Calculated properties

reaction AlH3(N(CH3)3)* → AlH3* + N(CH3)3* on Mo(110) precovered with 10.7 F per nm², in-plane cell area 1.12 nm² | RPBE//rev-vdW-DF2 (remark: the layer has a lower arrangement that the search missed; the barrier may be too high, as the path starts above the reactants' lowest state; the layer rearranges into a higher form than its reference, and a lower one may exist; only an estimate, as no saddle converged) | saddle-point energy with respect to the gaseous reactant -0.41 eV
reaction N2H4* → NH2NH* + H* on Ru(0001) precovered with 0.6 cymene per nm², 1.59 nm² cell, cymene: p-cymene | r2SCAN+rVV10//rev-vdW-DF2 (remark: the same calculation in rev-vdW-DF2 missed its lab check on clean surfaces' barriers; any barrier to entering the layer is left out) | saddle-point energy with respect to the gaseous reactant -0.70 eV
loss of one H atom from adsorbed CH3OH to the Rh(111) surface, leaving CH2OH* and H*, at a chlorine precoverage of 6.0 atoms per nm², in-plane cell area 1.01 nm² | RPBE//rev-vdW-DF2 (remark: any barrier to entering the layer is left out) | saddle-point energy with respect to the gaseous reactant 1.02 eV